| formula | system | theory | remark | result |
|---|---|---|---|---|
| α-cristobalite SiO2(101) with 4.9 single silanols per nm² | N atom (in C10H23MoN3; bonded to C and Mo; accepting an H bond from O; one of 2 alike) of the adsorbed product of the step O-Mo(NtBu)2(NMe2)* + O → O-Mo(NtBu)2(NMeCH2)* + OH (earlier: Mo(NtBu)2(NMe2)2 binds at O-H and loses NMe2 as HNMe2), coverage 0.61 per nm² | r2SCAN on r2SCAN+rVV10 geometries | the product may have lower forms | ground-state q_Bader(N) -1.16 e; N Bader charge (core-hole state, incl. hole charge) -1.10 e; increase in the adsorbate's Bader electron population with the core hole (an overestimate of the charge transfer) 0.18; range of initial-state N 1s core-level shifts among like atoms (max − min) 0.07 eV |
| amorphous-phase InGaZnO4 | In atom (neighbours O at 2.12, 2.19, 2.20, 2.21 and 2.26 Å; H at 2.06 Å; nearest metal In at 3.22 Å; 2.06 Å from the defect) at interstitial H (charge -1; as H on metal; nearest metals In at 2.1 Å, In at 2.1 Å, Zn at 2.7 Å, Ga at 2.7 Å and In at 2.7 Å) | r²SCAN | not checked against measurements; a learned potential made the glass; usually not the lowest form at this charge; without the cell's charged background, about 0.2 eV higher per unit of positive charge; with the core hole its sign may differ | initial-state In 1s binding energy relative to the average for indium in the defect-free film 0.25 eV; defect-induced initial-state shift in the In 1s binding energy of the same atom -0.27 eV |